r2SCAN+rVV10 run on chalcopyrite CuBS2 finished: cell volume per atom = 13.9 Å^3/atom
PBE run on Fe2NiPt (I-4m2, no. 119) finished: cell volume per atom = 12.8 Å^3/atom